| crystal | case | method | remark | depth of the projectile (at 1.2 fs) [Å] | depth of the projectile (at 9.2 fs) [Å] | depth of the projectile (at 17.3 fs) [Å] | depth of the projectile (at 25.4 fs) [Å] | depth of the projectile (at 34.2 fs) [Å] | depth of the projectile (at 37.3 fs) [Å] |
|---|---|---|---|---|---|---|---|---|---|
| Br-passivated 2×1 Si(100) surface with each dimer atom capped by a single Br | one impact of a neutral 25 eV Br atom, incident along the normal, aimed at a point 0.1 Å from the highest Si atom, on a line that passes 0.77 Å from Br 2.1 Å above the top and 0.10 Å from Si at the top, slab at 0 K, depths below the host's highest atom, negative above it | r²SCAN molecular dynamics | one trajectory, not a mean | -6.06 | -5.43 | -4.80 | -4.17 | -3.55 | -3.38 |